DFT results

With EAM (force field), we obtain for ordered W$_{0.5}$Mo$_{0.5}$ (space group Cmmm, no. 65) (ε_[001] = +1.6%, uniaxial) a volume of 15.9 Å3/atom.
With Stillinger-Weber (force field), we obtain for Cd3HgS3Se (space group Pm) (+3% uniaxial strain along [001]) a strain energy per atom of 6.267 meV/atom and a uniaxial stress (tension positive) of 2.617 GPa.
With DFT (LDA), we obtain for PbSnSSe (space group Amm2) a m$_h$* (harmonic average over directions) of 0.130 mₑ.
Calculations on LiCuIBr (space group P3m1, no. 156) with DFT-PBEsol yield an elastic constant C$_{33}$ of 38.26 GPa and an elastic constant C$_{44}$ of 6.10 GPa.
Calculations on In$_2$NbSbO$_8$ (space group Cm, no. 8) with MACE-MPA-0 (machine-learned potential) yield an E$_{form}$ of -1.94 eV atom⁻¹.
With DFT-PBE, we obtain for TaWB$_4$ (space group P-6m2, no. 187) a volume of 9.5 Å3/atom.
Calculations on Cd$_6$S$_4$TeSe (space group R3, no. 146) with MACE-MPA-0 (machine-learned potential) yield a Voigt–Reuss–Hill shear modulus of 14.30 GPa, a Young's modulus E in the Hill approximation of 38.74 GPa, an elastic constant C$_{11}$ of 64.08 GPa, an elastic constant C$_{12}$ of 37.22 GPa, an elastic constant C$_{13}$ of 30.30 GPa and an elastic constant C$_{33}$ of 76.58 GPa.
Calculations on K$_2$BiSbO$_6$ (space group Fm-3m, no. 225) (at 9 GPa) with MACE-MPA-0 (machine-learned potential) yield a volume of 13.5 Å3/atom.